## single Na impurity atom in fluorosilicate glass (FSG) (SiOF) with 7% F, E$_{F}$ at midgap
r2SCAN+rVV10 on r2SCAN geometries results
remark: not checked against measurements; the glass is a bond-switching model
energetically favored charge state: 1 e

## the gas-phase reaction TiF4(NH2Me) → TiF4 + MeNH2
CCSD(T)//PBE0-D3(BJ) results
remark: not checked against measurements
bond strength as the dissociation enthalpy at T = 298 K: 94.4 kJ/mol

## Si(100)-(2×1), with one OH and one H on each dimer, and every OH on the same side of the row, surface Si atom (bonded to H and 2 Si, and to F of the adsorbate; 1.5 Å below the adsorbate-free surface's top heavy atom) beside reacted SF6 (split into F4S (with no bond to the surface) and 2 × F (on Si)), coverage 0.85 per nm²
HSE06 ΔSCF on r2SCAN+rVV10 geometries results
remark: its lab check passed, but had no case like this; other products may be lower
Si 2p3/2 binding energy (referenced to the vacuum level of the adsorbate-free surface, calibrated to one measured line): 105.08 eV
Si 2p3/2 binding energy shift relative to the substrate peak: 1.39 eV

## dissociation of HfF$_{4}$ into HfF$_{3}$ and F in the gas phase
r2SCAN-D4//ωB97X-D3(BJ) results
remark: not checked against measurements
bond dissociation energy D_0: 6.90 eV

## decomposition of chemisorbed or physisorbed Al(CH$_{2}$CHCH$_{2}$)Cl to surface-bound Al(CH$_{2}$CHCH$_{2}$) and Cl on Al/Ni-terminated NiAl(110)
rev-vdW-DF2 results
remark: this method puts whole depositions too far uphill
Δ$_{r}$E for separately adsorbed species: 0.56 eV

## gaseous GaCl(OH2), name: aquachlorogallium
ωB97M-V without VV10//ωB97X-D3(BJ) results
remark: not checked against measurements
rotationally averaged electronic polarisability in the static limit: 8.79 Å^3

## single sulfur solute atom on a substitutional site 4.3 Å below the (111) surface of rhodium
BEEF-vdW on rescaled rev-vdW-DF2 geometries results
remark: the same calculation in rev-vdW-DF2 missed its lab check on pure metals
formation energy of substitutional S on the Rh site relative to H$_{2}$S(g) − H$_{2}$(g) and Rh(s): 1.15 eV

## NEt3 adsorbed on β-Si3N4(0001) with 6.0 F and 6.0 NH per nm², coverage 0.67 per nm², intact
r2SCAN+rVV10 results
deformation energy of the surface: 0.02 eV
adsorbate deformation energy: 0.03 eV
interaction energy of the strained adsorbate and surface in the distortion/interaction analysis: -0.71 eV
dispersion component of the adsorption energy from the nonlocal correlation functional: -0.44 eV

## a free-standing (001) film of 6 cation layers cut from polar orthorhombic (Pca21) HfO2, polar axis c, 1×2 cell, with 2 × (OH⁻ added on the positive face and H⁺ added on the negative face), doped with 2 Sm for Hf and 1 O vacancy per 52 Å² cell, dopants in the outermost cation layer at the polarization's positive face
LDA on r2SCAN+rVV10 geometries results
remark: not checked against measurements; includes a lasting rearrangement of the host
solution energy (taking up bixbyite Sm2O3 and giving off monoclinic HfO2): -0.535 eV per Sm

## gas-phase reaction Mo((CH3)3CN)2(N(CH3)2)2 → Mo((CH3)3CN)2(N(CH3)2) + N(CH3)2
ωB97M(2)//PBE0-D3(BJ) results
remark: not checked against measurements
Δ$_{r}$H(298 K): 318.2 kJ/mol

## hydroxylated monoclinic HfO2(-111), with 2.3 terminal OH and 2.3 bridging OH per nm², reaction O-H* + SiMe3(NMe2) → O-SiMe3* + HNMe2 (first ligand exchange), 1.31 nm² cell
r2SCAN+rVV10 results
remark: other bonds change too
new Si-O bond length in the product: 1.66 Å

## bare a-Al$_{2}$O$_{3}$, reaction Al(CF3COO)* + CF3COOH(g) → Al(CF3COO)2* + H* (on O) at a top Al atom (originally bonded to 3 O), 1.11 nm² supercell
HSE06-D3(BJ)//r2SCAN+rVV10 results
remark: not checked against measurements; one patch of a glass that a learned potential made
energy change on ligand uptake: -2.88 eV

## reaction Ru(tmm)* + O* → Ru* + CH2C(CH2)CH2O* on Ru(10-11), tmm: trimethylenemethane
RPBE//rev-vdW-DF2 results
remark: this method puts whole depositions too far uphill
Δ$_{r}$E for separately adsorbed species: 1.15 eV

## the aqueous equilibrium [WF5(OH)] ⇌ [WOF5]⁻ + H⁺
ωB97M-V/C-PCM//B3LYP-D4 with no outer waters and a literature proton hydration energy results
remark: the same calculation in ωB97M-V/SMD missed its lab check
pKa value at 25 °C: -20.4

## Ne + S system (two neutral atoms in free space), lowest-energy state found, with respect to the isolated atoms
scalar-relativistic r2SCAN results
remark: not checked against measurements
interaction potential at an internuclear distance of 2.4 Å: 0.247 eV
interaction potential at an internuclear distance of 2.6 Å: 0.100 eV
interaction potential at an internuclear distance of 2.8 Å: 0.034 eV

## amorphous InGaZnO$_{4}$ quenched at 3 K/ps, In atom (bonded to 6 O; 3.93 Å from the defect) at an O vacancy holding one H (charge +1; as H on metal; the missing O was bonded to 1 Ga and 2 Zn; nearest metals Ga at 1.5 Å, Zn at 2.0 Å, Zn at 2.6 Å, Ga at 2.9 Å and Ga at 2.9 Å)
LAK on r2SCAN geometries results
remark: such values missed their lab check, which had only other elements; a learned potential made the glass; includes a lasting rearrangement of the glass
C_Q(¹¹⁵In): 190 MHz